Simulation summary

formula; symmetry; functional; result
LaNi5P3; Cmcm; r2SCAN; "unscreened Drude plasma energy 2.64 eV; lowest of the three principal unscreened plasma energies 2.33 eV; lowest-energy plasmon 16.61 eV; fraction of incident sunlight absorbed by an opaque specimen 47 %; visible light transmittance of a 10 nm film 30 %; hyperbolic window width 0.00 eV"
SnRb2Se2S; P-1, no. 2; r2SCAN+rVV10; "electron effective mass along a direction 19° from [01−1] 0.37 m0; electron effective mass along a direction 24° from [1−1−1] 0.46 m0; electron effective mass along a direction 10° from [101] 0.56 m0"